Simulation summary

Within harmonic transition-state theory on rev-vdW-DF2, the reaction Al(acac)(CH3)* → Al(acac)* + CH3* on Al/Co-terminated CoAl(110) (acac: acetylacetonate) (remark: this method missed its lab check on barriers) is found to have a log10 kb (s⁻¹ per site, unit coverages) at 300 °C of 8.9.

Within DFT (r2SCAN), a Zn atom (bonded to 4 O; 3.86 Å from the defect) at interstitial H (charge -1; as a hydroxyl; nearest metals In at 2.3 Å, Zn at 2.4 Å, Zn at 2.6 Å, In at 2.7 Å and Zn at 2.7 Å) in In-Zn-O in the amorphous phase (In:Zn at. ratio 1:3) (remark: not checked against measurements; a learned potential made the glass; it may ionize in a larger cell; metals trap two of the electrons, and in HSE06 such forms are almost never as stable as charge +1; without the cell's charged background, about 0.2 eV higher per unit of positive charge; with the core hole its sign may differ) is found to have an initial-state Zn 1s core-level shift (CLS) from the mean Zn binding energy in the defect-free film of -0.04 eV and an initial-state Zn 1s core-level binding energy shift relative to the same atom in the defect-free structure of 0.10 eV.

one Pd adatom on unsupported graphene with a four-atom hole (a C and its three first neighbours) whose 6 dangling bonds are each passivated by one H was studied in rev-vdW-DF2 on r2SCAN+rVV10 geometries (remark: not checked against measurements; leaving the opening costs more), where its permeation barrier across the sheet, referenced to the landing site equals 0.48 eV.

Within r2SCAN ΔSCF on r2SCAN+rVV10 geometries, a C atom (in C8H24N4Ta; bonded to 3 H and N; one of 7 alike) of reacted Ta(NMe2)5 (split into C8H24N4Ta (on Si and Ti) and C2H6N (on Ti)) on clean C54 TiSi2(001) surface (areal coverage of 0.64 per square nanometer) (remark: not checked against measurements; the thin slab distorts; the surface is metastable, as it has a lower form; other products may be lower) is found to have a C 1s binding energy plus the adsorbate-free surface's work function, minus the 1s binding energy of C bonded to 3 H and N in gas-phase Ta(NMe2)5 of -1.57 eV, an initial-state part of the C 1s shift (relative to C bonded to 3 H and N in gaseous Ta(NMe2)5, after adding the adsorbate-free surface's work function) of 0.35 eV and a final-state (screening) part of the C 1s shift (relative to C bonded to 3 H and N in gaseous Ta(NMe2)5, after adding the adsorbate-free surface's work function) of -1.92 eV.

NbBr5 (Pnma) was studied in r2SCAN+rVV10//rev-vdW-DF2 (remark: on a k-mesh that can miss the band edges), where its computed bandgap equals 1.7 eV. As measured, NbBr5 (phase not stated) has a band gap of 2.0 eV.

Within a collision-limit estimate on ωB97M(2)//PBE0-D3(BJ), the gas-phase reaction GeCl3(Me-amd) → GeCl3 + Me-amd (Me-amd: N,N'-dimethylacetamidinato) (remark: not checked against measurements) is found to have an upper bound on log10(k∞/s⁻¹) at 200 °C of -17.0, an upper bound on log10(k∞/s⁻¹) at 300 °C of -10.6 and an upper bound on log10(k∞/s⁻¹) at 400 °C of -6.0.

Within RPBE ΔSCF on r2SCAN+rVV10 geometries, a C atom (bonded to 3 H and N; one of 8 alike) of intact adsorbed Zr(NMe2)4 on clean Rh(111) surface (areal coverage of 1.01 per square nanometer) (remark: its lab check passed, but had no case like this) is found to have a C 1s core-electron binding energy (CEBE) from EF on a scale anchored to one measured line of 285.33 eV.

Silicon-site phosphorus in hafnon (HfSiO4) (charge +1, atom: Hf with 8 O at 2.10 to 2.35 Å, 3.0 Å from the defect) was studied in r2SCAN ΔSCF (remark: such values missed their lab check, which had only other elements; the frozen core may make Hf's shifts 10 to 20% too large), where its ΔEB(Hf 4f) relative to the perfect crystal equals 0.46 eV, its Hf 4f BE shift due to initial-state effects, relative to the perfect lattice equals 0.46 eV and its screening contribution to the Hf 4f binding-energy shift with respect to the pristine crystal equals 0.00 eV.

B-doped wurtzite AlN with B on 4.17% of cation sites ((0001) film, 0% biaxial strain, Al46B2N48 SQS cell, homogeneous polarization switching via the h-BN-like structure) was studied in HSE06 on r2SCAN+rVV10 geometries, where its computed bandgap (at the transition state) equals 4.8 eV.

A C atom (in a molecule with no bond to the surface; bonded to 2 H and 2 C; C-C 1.48 to 1.52 Å) of intact adsorbed butanal on amorphous SiO2 surface with OH at an areal density of 4.1 nm⁻² (areal coverage of 0.69 per square nanometer) was studied in r2SCAN on r2SCAN+rVV10 geometries (remark: one small patch, and a learned potential made the glass; the surface is metastable, as it has a lower form; at best metastable, as a reacted form is lower), where its ground-state Bader charge of C equals 0.02 e, its atoms-in-molecules (AIM) charge on C with the core vacancy present and its charge counted equals -1.10 e and its Bader electrons gained by the adsorbate upon core-hole creation (overestimates the charge transfer) equals 0.07.

Within rev-vdW-DF2, the reaction Ru(PhEt)(chd)* → Ru(cyclo[C(CHCH3)CHCHCHCHCH])(chd)* + H* on Ru(0001) (PhEt: ethylbenzene, chd: 1,3-cyclohexadiene) (remark: this method puts whole depositions too far uphill) is found to have a reaction energy at infinite separation of the adsorbed species of -2.66 eV.

An In atom (neighbours O at 2.05, 2.16, 2.18, 2.29 and 2.38 Å; nearest metal Zn at 3.13 Å; 2.13 Å from the defect) at an O vacancy (charge +1; the missing O was bonded to 4 In; nearest metals In at 1.9 Å, In at 2.1 Å, In at 2.1 Å, In at 2.5 Å and Zn at 3.2 Å) in a-InGaZnO (In:Ga:Zn = 5:1:3) was studied in DFT (r2SCAN) (remark: not checked against measurements; a learned potential made the glass; the structure isn't a minimum in HSE06; it may ionize in a larger cell; this method's Ga and In couplings were 30 to 70% too small in two measured radicals; the isotropic part lacks core polarization; this form is never the stable one in HSE06), where its ¹¹⁵In isotropic hyperfine coupling constant equals 941 MHz, its weakest principal hyperfine coupling to the indium-115 nucleus equals 916 MHz, its second-strongest principal hyperfine coupling to the indium-115 nucleus equals 917 MHz and its largest-magnitude eigenvalue of the In-115 hyperfine matrix equals 989 MHz.

Within DD-PBE0, one added water molecule (whole or as two hydroxyls) in amorphous Ga-Zn oxide (Ga:Zn = 2:1) (at a site beside a void where it rests at charge 0 as two hydroxyls, with O bonded to Zn at 1.99 Å, Zn at 2.00 Å, Zn at 2.18 Å, and O bonded to Zn at 2.01 Å, Zn at 2.04 Å, Ga at 2.12 Å, Fermi level at the conduction band minimum, against water vapour) (remark: a learned potential made the glass; not checked against measurements, and a related check on crystals missed; without dispersion; one site in one model) is found to have an energy of formation for charge state 0 of -1.54 eV.

the gas-phase dissociative electron attachment e⁻ + Si2Cl6 → Si(SiCl3)Cl2⁻ + Cl was studied in CCSD(T)//ωB97X-D3(BJ) (remark: not checked against measurements), where its thermochemical threshold at 0 K equals 1.47 eV.

wurtzite AlN co-doped with Mg (8.33% of cation sites) and Zr (8.33% of cation sites) ((0001) film, +2% biaxial strain, one Al40Mg4Zr4N48 SQS) was studied in DFT (r2SCAN) (remark: not checked against measurements), where its unit-cell edge length a equals 3.242 Å and its c lattice parameter equals 4.932 Å.

As on Si's site next to C on Si's site in diamond cubic Si (Fd-3m) (net spin 1 μB at charge 0 and 0 μB at charge -1) was studied in DD-r2SCAN (remark: the pair isn't bound at some charges; from an extrapolated curve; such barriers missed their lab check, and real ones can be far lower), where its classical thermal barrier for hole capture from the 1D configuration-coordinate model, starting charge state -1 equals 1.82 eV.